First-principles data

Within HSE06 at r²SCAN's lattice, a defect pair of a vacant oxygen site and a nitrogen atom occupying an oxygen lattice site in polar orthorhombic HfO2 (Pca2_1, no. 29) (net charge +3, oxygen site of coordination number 3, defect symmetry C1) is found to have a bond length N-O (at the defect) of 1.492 Å. A defect pair of a nitrogen atom occupying an oxygen lattice site and a calcium atom occupying an yttrium lattice site in C-type Y2O3 (q = +2, point group C1) was studied in PBEsol at r²SCAN's lattice, where its bond length N-O (at the defect) equals 1.267 Å. Within RPBE at r²SCAN's lattice, a defect pair of a titanium atom occupying an indium lattice site and a nitrogen atom occupying an oxygen lattice site in bixbyite In2O3 (q = +2, point group C1) is found to have a bond length N-O (at the defect) of 1.508 Å. N on O's site next to Si on Zr's site in monoclinic ZrO2 (P21/c) (charge +2, at a 3-fold site of O, C1 symmetry) was studied in RPBE at r²SCAN's lattice, where its bond length N-O (at the defect) equals 1.377 Å and its mean distance from Si to 3 O neighbours (for the defect's Si) equals 1.732 Å.